DFT results

With DFT-r2SCAN, we obtain for an In atom (bonded to 5 O; 3.83 Å from the defect) at an O vacancy holding one H (charge +1; as H on metal; the missing O was bonded to 1 In and 2 Zn; nearest metals Zn at 1.9 Å, In at 2.0 Å, Zn at 2.0 Å, In at 3.2 Å and Zn at 3.3 Å) in amorphous oxide of In and Zn in the atomic ratio 1:2 (remark: not checked against measurements; a learned potential made the glass; without the cell's charged background, about 0.2 eV higher per unit of positive charge; with the core hole its sign may differ) an In 1s binding energy shift without final-state effects, relative to the In average in the defect-free film of 0.11 eV and an In 1s binding energy shift in the initial-state approximation, relative to the same atom without the defect of 0.08 eV.
Calculations on a Zn atom (bonded to 4 O; to 5 O without the defect; 2.50 Å from the defect) at an O vacancy holding one H (charge -1; as H on metal; the missing O was bonded to 2 Ga and 1 Zn; nearest metals Ga at 1.9 Å, Zn at 2.5 Å, Ga at 2.9 Å, Ga at 3.1 Å and In at 3.6 Å) in amorphous InGaZnO₄ (a-InGaZnO₄) with DFT-r2SCAN (remark: not checked against measurements; a learned potential made the glass; metals trap two of the electrons, and in HSE06 such forms are almost never as stable as charge +1; includes a lasting rearrangement of the glass; without the cell's charged background, about 0.2 eV higher per unit of positive charge; with the core hole its sign may differ) yield a Zn 1s binding energy shift without final-state effects, relative to the Zn average in the defect-free film of -0.04 eV and a Zn 1s binding energy shift in the initial-state approximation, relative to the same atom without the defect of 0.00 eV.
With r2SCAN with semicore states, we obtain for an In atom (bonded to 6 O at 2.07 to 2.25 Å) in In-Ga-Zn oxide (amorphous, 2:2:1 metal atomic ratio) (non-defective cell, melt-quench realization 7) (remark: such values missed their lab check, which had only other elements; a learned potential made the glass) a ¹¹⁵In C_Q of -148 MHz.
With PBEsol on r2SCAN geometries, we obtain for Cr solute atom at an Ru lattice site near the I2 SF on (0001) of Ru (elemental ruthenium) (P6₃/mmc) (remark: not checked against measurements; this method finds another magnetic state) a segregation energy at the site closest to the fault plane (negative = bound) of 0.115 eV.
Calculations on C on O's site next to interstitial H in alpha-quartz SiO2 (P3221) (charge 0, spin 1/2, about C1 symmetry, nucleus: H with 1 C at 1.08 Å, part of the defect, 1.08 Å from the atom with the most spin) with r2SCAN on HSE06 geometries yield an A_iso(¹H) of -57.6 MHz, an electron–nuclear dipolar coupling A_dip of ¹H (A∥ = A_iso + 2A_dip) of -18.4 MHz and a ∫(ρ↑ − ρ↓) dV over the atom's Voronoi cell of 0.064 electrons.
With DFT-r2SCAN, we obtain for an added boron atom in amorphous MoN (in one cell, at the highest saddle of the easiest endless path, with nearby atoms N 2.09, Mo 2.10, Mo 2.16, Mo 2.19, Mo 2.19, Mo 2.22 Å away, without zero-point energy) (remark: not checked against measurements; for H in metallic glasses such barriers are mostly above the measured ones; a learned potential made the glass) an activation energy of permeation (per atom, from α-rhombohedral B) of 1.55 eV and an Ea,diff of 1.70 eV.
With r2SCAN+rVV10, we obtain for an O atom (bonded to 3 Pt of the surface) of the adsorbed product of the step MoO2Cl2 → MoOCl2* + O* on bare (111)-oriented platinum surface (θ = 0.94 nm⁻²) (remark: the program warned about the relaxation's electronic state; the product may have lower forms) an O–Pt(surf) bond length of 2.03 angstrom and a height relative to the topmost heavy atom of the surface before adsorption of 1.1 angstrom.
With rev-vdW-DF2, we obtain for the NH₂N(a) → NH₂(a) + N(a) step on the TiN(100) slab with a terminating layer of N and Ti atoms a N···N distance in the TS, breaking bond of 1.87 angstrom, a rigid-slab imaginary frequency at the first-order saddle point, given as a positive number of 434 cm-1, a Bader charge on the adsorbate in the transition state (net) of -0.71 e and a ZPE(TS) − ZPE(reactant state) of -0.06 eV.